formula & system & method & remark & highest phonon wavenumber at q = 0 (without LO–TO splitting) [cm-1] \\
\hline
antimony(III) telluride (Sb2Te3) & 2D form, ε_biax = -1% in plane & DFT (LDA) & without LO-TO splitting & 184 \\